crystal  symmetry  theory  formation energy [eV per atom]
Dy₂Se₂S  Immm  r2SCAN+rVV10  -2.24
BeGa₂SiN₄  Pc  HSE06 hybrid DFT  -0.92
Fe₄NiSb₄  I4/m  r2SCAN meta-GGA  0.06
Zr₂TeO₆  P2₁/c  r2SCAN meta-GGA  -2.82
Hf₃N₂Te  P6₃/mmc  r2SCAN meta-GGA  -1.28
Cs₂Ge₃Te₄  P-3  r2SCAN+rVV10  -0.44
Ti₂Be₁₇  R-3m  r2SCAN+rVV10  -0.21
Cu₂Mo₃O₁₂  R-3c  r2SCAN+U  -1.46
Sr2SnSiAs4  C2/c  r2SCAN meta-GGA  -0.74
Bi₃In₂Ga₃O₁₂  Ia-3d  r2SCAN meta-GGA  -1.73
Eu2CBi  Cc  r2SCAN+rVV10  -0.72
CrTaO4  P2/c  r2SCAN meta-GGA  -2.84
NaHgCl₃  Pnma  r2SCAN+rVV10  -1.32
Ir₂ZrAl  P4/mmm  r2SCAN meta-GGA  -0.95
NaHfO(AsO₄)  C2/c  r2SCAN meta-GGA  -2.47
calciotantite (CaTa₄O₁₁)  -  r2SCAN meta-GGA  -3.22
LuGe  Cmcm  r2SCAN meta-GGA  -0.88
CuV₂O₆  C2/c  r2SCAN+U  -1.94
Cu₉Al  Pmma  r2SCAN meta-GGA  -0.06
LuZnAsO  P4/nmm  HSE06 hybrid DFT  -1.88
WSeS  Pm  vdW-DF3-opt2  -0.73
K2CuV2O6(O2)  P21  r2SCAN+U  -1.93
Pb3Ti2O7  Cmc21  HSE06+D3  -2.13
La₂NdCuAl₂O₉  P-3c1  r2SCAN meta-GGA  -3.12
Ag6BiSbS8  P-42m  r2SCAN+rVV10  -0.11
ilmenite-type MgSnO3  R-3  HSE06 hybrid DFT  -2.13
TiGe₂₃N₃₂  P-43m  r2SCANh  -0.11
NiPd₂Al₂Si  P2₁2₁2₁  r2SCAN meta-GGA  -0.70
AgMn14S14At  C2  HSE06 hybrid DFT  -1.10
CoIn₂Sn  P4₂/mnm  r2SCAN meta-GGA  0.10
NiBi₄  P4/nbm  r2SCAN+rVV10  0.10
Pb₅La₂S₈  C2/m  r2SCAN+rVV10  -1.21